Simulation summary

| formula | space group | system | theory | result |
|---|---|---|---|---|
| BiNa₃ | - | (101̄0)-oriented film, ≈9-Å-thick layer | GGA-PBEsol | lattice constant a 5.410 Å; lattice constant b 9.628 Å; mean distance to the nearest neighbour 3.018 Å; height between the outermost atoms 7.586 Å |
| Ge₂Ta | P6₂22, hexagonal | - | GGA-PBEsol | density of states within about 0.2 eV of the Fermi level 0.367 states/eV per atom |